DFT results

At the SG4 level, a neutral O interstitial in TiW7 (P4/mmm) (32-atom cell) shows a density of electronic states g(E) within roughly 0.4 eV on either side of the Fermi level of 0.454 states/eV per atom.
According to HSE06, vanadium at the titanium position in TiMo2Si2C5 (R3m, #160) (1 in 4) has a density of electronic states g(E) within roughly 0.4 eV on either side of the Fermi level of 0.280 states/eV per atom.
At the r²SCAN+SOC level, the point defect Lu(Sc) in ScNi2Cu4 (I4/mmm, #139) (1 in 4) shows a density of electronic states g(E) within roughly 0.4 eV on either side of the Fermi level of 0.630 states/eV per atom.
According to PBEsol, Y8CuAu5Zn2 (I4/mmm, #139) has a density of electronic states g(E) within roughly 0.4 eV on either side of the Fermi level of 0.697 states/eV per atom, an isotropic shear modulus μ (Hill approximation) of 36.80 GPa, a VRH Young's modulus of 96.49 GPa, a frequency of the highest optical mode at Γ in the computed cell of 180.0 1/cm, a formation energy referenced to the P4/mmm phases of Y4Au3Zn and Y4Cu3Zn of -1.196 meV per atom and a polycrystalline Poisson's ratio ν (Hill average) of 0.311.
According to PBEsol, Ti3Cr3Si2 (R32, #155) has a density of electronic states g(E) within roughly 0.4 eV on either side of the Fermi level of 1.176 states/eV per atom and a formation energy referenced to the Pm-3n phases of Ti3Si and Cr3Si of 36.77 meV per atom.
According to r²SCAN+rVV10, Mo3Pd13 (Amm2, #38) has a density of electronic states g(E) within roughly 0.4 eV on either side of the Fermi level of 0.836 states/eV per atom.
According to HSE12s, the point defect Pd(Ni) (4-fold site) in Ca2Ni3GaSi4 (C222, #21) (1 in 9) has a density of electronic states g(E) within roughly 0.4 eV on either side of the Fermi level of 0.288 states/eV per atom.
At the PBEsol level, the point defect Hf(Ti) in TiNbCo6 (Fm-3m, #225) (1 in 4) shows a density of electronic states g(E) within roughly 0.4 eV on either side of the Fermi level of 1.254 states/eV per atom.
According to r²SCAN, the point defect Fe(Mn) in Ta2MnSe4 (P-1, #2) (1 in 4) has a density of electronic states g(E) within roughly 0.4 eV on either side of the Fermi level of 0.297 states/eV per atom, a spin polarization ratio near the Fermi energy of 6.75 %, a net spin magnetic moment per cell of 0.887 μB and a maximum local spin moment of 4.340 μB.
According to BEEF-vdW, the neutral point defect N(i) in Y3Al4Ge2 (P31m, #157) (27-atom cell) has a density of electronic states g(E) within roughly 0.4 eV on either side of the Fermi level of 0.381 states/eV per atom.
At the HSE06 level, Co substituting for Al (11-fold site) in IrAl3 (P63/mmc) (16.7% Co) shows a density of electronic states g(E) within roughly 0.4 eV on either side of the Fermi level of 0.354 states/eV per atom.
According to EV93, Nb substituting for V in VFe4Au (F-43m) (1 in 4) (remark: doubtful) has a density of electronic states g(E) within roughly 0.4 eV on either side of the Fermi level of 0.691 states/eV per atom, a spin polarization ratio near the Fermi energy of -16.27 %, a net spin magnetic moment per cell of 25.53 μB and a maximum local spin moment of 2.016 μB.
At the v2-sregTM level, the point defect Pd(Co) (next to 8 Si) in VCo3Si5 (I-4m2, #119) (1 in 12) shows a density of electronic states g(E) within roughly 0.4 eV on either side of the Fermi level of 0.309 states/eV per atom.
At the r²SCAN+SOC level, the point defect F(C) (next to 6 Ta) in Ta3Ti2V2C7 (R-3m, #166) (14.3% F) shows a density of electronic states g(E) within roughly 0.4 eV on either side of the Fermi level of 0.390 states/eV per atom.
At the r²SCAN level, PoSe3 (Im-3m, #229) shows a density of electronic states g(E) within roughly 0.4 eV on either side of the Fermi level of 0.595 states/eV per atom.
At the PBEsol level, the point defect Sc(Zr) (site 2 of 2) in Zr4Ti2NbN7 (R-3m, #166) (25% Sc) shows a density of electronic states g(E) within roughly 0.4 eV on either side of the Fermi level of 0.354 states/eV per atom.
At the r²SCAN level, the point defect Mo(V) (next to 1 Rh and 13 V) in V7Rh (I4/mmm, #139) (1 in 28) shows a density of electronic states g(E) within roughly 0.4 eV on either side of the Fermi level of 0.921 states/eV per atom.
According to PBEsol, the point defect Lu(Mn) in MnB (Cmcm, #63) (8.33% Lu) has a density of electronic states g(E) within roughly 0.4 eV on either side of the Fermi level of 0.603 states/eV per atom, a spin polarization ratio near the Fermi energy of 19.87 %, a net spin magnetic moment per cell of 16.85 μB and a maximum local spin moment of 1.780 μB.
According to r²SCAN+rVV10, WVS2Se2 (P3m1) has a density of electronic states g(E) within roughly 0.4 eV on either side of the Fermi level of 0.199 states/eV per atom, a spin polarization ratio near the Fermi energy of -33.33 % and a maximum local spin moment of 0.992 μB.
At the r²SCAN level, the neutral point defect Vac(Cu) (next to 6 Ag and 6 Cu) in Ag2Cu7 (P-31m, #162) (27-atom cell) shows a density of electronic states g(E) within roughly 0.4 eV on either side of the Fermi level of 0.276 states/eV per atom.
According to r²SCAN+SOC, the point defect W(Ta) in ordered Ta0.5Nb0.5Mo (P4/mmm, #123) (1 in 8) has a density of electronic states g(E) within roughly 0.4 eV on either side of the Fermi level of 0.631 states/eV per atom.
According to r²SCAN, the point defect As(Si) (5-fold site) in La2ScPd4Si3 (C222, #21) (1 in 9) has a density of electronic states g(E) within roughly 0.4 eV on either side of the Fermi level of 0.582 states/eV per atom.
At the TM level, the point defect Ti(Sc) in L21 ScNi2Ga (1 in 8) shows a density of electronic states g(E) within roughly 0.4 eV on either side of the Fermi level of 0.665 states/eV per atom.
At the HISS+SOC level, CsF2 (I4/mmm) shows a density of electronic states g(E) within roughly 0.4 eV on either side of the Fermi level of 0.360 states/eV per atom.
According to PBEsol, Ta6SnPb (F4_132, #210) has a density of electronic states g(E) within roughly 0.4 eV on either side of the Fermi level of 0.972 states/eV per atom.
According to SCAN+rVV10, Na substituting for Al in Cu3Al (Pmmn) (12.5% Na) has a density of electronic states g(E) within roughly 0.4 eV on either side of the Fermi level of 0.291 states/eV per atom.
At the r²SCAN-L level, the point defect As(Ge) (4-fold site) in Sr2Ir4InGe3 (C222, #21) (1 in 9) shows a density of electronic states g(E) within roughly 0.4 eV on either side of the Fermi level of 0.458 states/eV per atom.
According to r²SCAN+SOC, PtHg4Cu3 (Pmmm, #47) has a density of electronic states g(E) within roughly 0.4 eV on either side of the Fermi level of 0.289 states/eV per atom.
At the rVV10 level, Nb5Se2 (I4/mmm, #139) shows a density of electronic states g(E) within roughly 0.4 eV on either side of the Fermi level of 0.771 states/eV per atom.
According to AM05, the point defect Zr(Nb) in Nb2Ni (I4/mcm, #140) (1 in 16) has a density of electronic states g(E) within roughly 0.4 eV on either side of the Fermi level of 1.084 states/eV per atom.
According to r²SCAN, the neutral point defect As(Ga) (site 2 of 2) in Ga2NAs (Pmc2_1, #26) (32-atom cell) has a density of electronic states g(E) within roughly 0.4 eV on either side of the Fermi level of 0.022 states/eV per atom.
At the HSEsol level, Zn25Cd2 (C2/m, #12) (close pair) shows a density of electronic states g(E) within roughly 0.4 eV on either side of the Fermi level of 0.177 states/eV per atom.